DFT results

GaN (space group P6_3mc) doped with 9.2×10²⁰ cm⁻³ of Ge replacing 2.08% of the N atoms, neutral dopants on a regular lattice, r2SCAN cell of the dopant-free crystal, SOC off | LAK on r²SCAN geometries (remark: not checked against measurements) | energy shift of the bottom of the conduction band on doping, with the cores of the host atoms lined up: 0.086 eV | CBM spectral weight: 94 % | germanium character of the conduction band edge: 0.9 % | energy of the minority-spin conduction band edge relative to the majority-spin edge: 0.013 eV
phosphorus-doped 2H-MoTe2 (P63/mmc) at a doping concentration of 1.6×10²¹ cm⁻³ (6.25% of Te sites), periodically doped bulk layered solid, neutral dopants, cell held at the pristine r2SCAN+rVV10 size and shape, no spin-orbit interaction | r²SCAN on r²SCAN+rVV10 geometries (remark: not checked against measurements; its carriers are neither clearly free nor bound) | energy shift of the bottom of the conduction band on doping, with the cores of the host atoms lined up: 0.089 eV | CBM spectral weight: 90 % | phosphorus character of the conduction band edge: 0.8 %
4H-SiC (P63mc) with Sb on 1.56% of the C sites (7.6×10²⁰ cm⁻³), periodic array of neutral dopants, site beside 4 Si (hexagonal), at the undoped r2SCAN lattice, site symmetry 3m, no spin-orbit coupling | r²SCAN (remark: not checked against measurements; another form is close in energy, and other methods may prefer it) | energy shift of the bottom of the conduction band on doping, with the cores of the host atoms lined up: -0.093 eV | CBM spectral weight: 90 % | antimony character of the conduction band edge: 2.8 %
GaN (P63mc) with Cd on 6.25% of the Ga sites (2.7×10²¹ cm⁻³), periodic array of neutral dopants, at the undoped r2SCAN lattice, no spin-orbit coupling | TASK on r²SCAN geometries (remark: not checked against measurements; its carriers are neither clearly free nor bound) | energy shift of the bottom of the conduction band on doping, with the cores of the host atoms lined up: 0.011 eV | CBM spectral weight: 99 % | cadmium character of the conduction band edge: 3.1 % | energy of the minority-spin conduction band edge relative to the majority-spin edge: 0.039 eV
hexagonal SiC (4H, P6₃mc) with 1.3×10²¹ In atoms/cm³ occupying 2.78% of the Si positions, neutral dopant in a periodic supercell, hexagonal site with 4 C neighbors, undoped r2SCAN lattice parameters, 3m site symmetry, without SOC | TASK on r²SCAN geometries (remark: not checked against measurements; another form is close in energy, and other methods may prefer it; its carriers are neither clearly free nor bound) | energy shift of the bottom of the conduction band on doping, with the cores of the host atoms lined up: 0.089 eV | CBM spectral weight: 97 % | indium character of the conduction band edge: 1.6 % | energy of the minority-spin conduction band edge relative to the majority-spin edge: 0.008 eV
4H-SiC (P63mc) with B on 2.78% of the C sites (1.3×10²¹ cm⁻³), periodic array of neutral dopants, site beside 4 Si (quasi-cubic), at the undoped r2SCAN lattice, site symmetry 3m, no spin-orbit coupling | LAK on r²SCAN geometries (remark: not checked against measurements; another form is close in energy, and other methods may prefer it; its carriers are neither clearly free nor bound) | energy shift of the bottom of the conduction band on doping, with the cores of the host atoms lined up: 0.081 eV | CBM spectral weight: 99 % | boron character of the conduction band edge: 0.8 % | energy of the minority-spin conduction band edge relative to the majority-spin edge: 0.005 eV